DFT results

| formula | system | functional | Bader charge of O (average) [e] |
|---|---|---|---|
| polar orthorhombic (Pca21) HfO2 with Gd on 6.25% of the cation sites and compensating vacancies on 1.56% of the O sites | (111) film at -2% biaxial strain, one quasi-random Hf30Gd2O63 cell | r2SCAN+rVV10 | -1.36 |